First-principles data

tetragonal Cs$_2$SeCl$_4$Br$_2$ (I4/mmm) | r2SCAN | cell parameter a: 7.569 Å | lattice constant c: 10.30 Å | density: 3.638 g/cm³ | average distance from each atom to its closest neighbor: 2.751 Å | shortest bond length from Cl to its first coordination sphere: 2.428 Å | longest Cl bond length in the first coordination shell: 2.428 Å
monoclinic Mg$_2$C$_3$ (C2/m), (100)-plane biaxial strain: -1.5% | r²SCAN+rVV10 | strain energy per atom: 2.560 meV atom⁻¹ | average in-plane stress (σ$_{xx}$ + σ$_{yy}$)/2 (tensile > 0): -2.488 GPa